PBE+D3(BJ) predicts that GaB5N4P2 (space group P3m1) has an E_form of 0.12 eV/atom. In the lab, AgCl (Fm-3m) shows a formation enthalpy of -127 kJ/mol (cubic, 298 K). DFT-PBEsol gives rock-salt AgCl (space group Fm-3m) (started as rocksalt) (remark: doubtful: it includes the strain energy of another functional's geometry) an E_form of -0.41 eV/atom. PET-OMAD-S (machine-learned potential) gives YScGa4N6 (space group Cm) an E_form of -0.94 eV/atom. DFT-PBE predicts that MgFeO2 (space group R-3m) has an E_form of -1.80 eV/atom. PET-OMAD-S+D3(BJ) (machine-learned potential) gives Ga3Al4As7 (space group R3m) (R3m order with 14% unlike pairs) an E_form of -0.32 eV/atom. PET-MAD-S 1.6 (machine-learned potential) gives ScB7N8 (space group Amm2) (remark: doubtful: it includes the strain energy of another functional's geometry) an E_form of -1.07 eV/atom. DFT-PBEsol gives Mg3PbS2Se2 (space group Cmmm) an E_form of -1.07 eV/atom. DFT-PBE gives Sr2HfSnO6 (space group P4/mmm) (remark: doubtful: it includes the strain energy of another functional's geometry) an E_form of -2.78 eV/atom. DFT (LDA) gives NiPt7Ge2Si6 (space group Pm) an E_form of -0.65 eV/atom. RPBE predicts that ZnCuO2 (space group P3m1) has an E_form of -0.84 eV/atom. MACE-MPA-0+D3(BJ) (machine-learned potential) gives Zn2SnCdO4 (space group Imm2) an E_form of -1.18 eV/atom. PW91 gives BeCu2Ni (space group P4/mmm) an E_form of -0.10 eV/atom. DFT (LDA) gives MoTa2HfC4 (space group Pmm2) (remark: doubtful: it includes the strain energy of another functional's geometry) an E_form of -0.58 eV/atom. rSCAN gives SCl6 (space group Im-3m) (remark: doubtful: it includes the strain energy of another functional's geometry) an E_form of 0.02 eV/atom. vdW-DF-cx predicts that La4N2S3 (space group Pnnm) (remark: doubtful: it includes the strain energy of another functional's geometry) has an E_form of -2.18 eV/atom. PET-OMat-S+D3(BJ) (machine-learned potential) predicts that Al2SeS (space group P3m1) has an E_form of -0.77 eV/atom. PBE+D3(BJ) gives Zn5MgSe3Te3 (space group P3m1) an E_form of -0.63 eV/atom. DFT (LDA) gives GaInRb2Se4 (space group I-42m) an E_form of -0.93 eV/atom. DFT-PBE gives NbTaC2 (space group P3m1) an E_form of -0.64 eV/atom. DFT-PBEsol gives La2CoTiO6 (space group P4/mmm) an E_form of -2.93 eV/atom. DFT-PBEsol gives InCuNi (space group P3m1) an E_form of 0.19 eV/atom. DFT-r2SCAN predicts that Fe6GaSn (space group P-6m2) (spins ferromagnetic) (remark: doubtful: it includes the strain energy of another functional's geometry) has an E_form of 0.02 eV/atom. DFT (LDA) predicts that PtGe2Se3 (space group Immm) (remark: doubtful: it includes the strain energy of another functional's geometry) has an E_form of -0.15 eV/atom. DFT-PBEsol predicts that Ta2ScLaO8 (space group Cm) has an E_form of -3.18 eV/atom.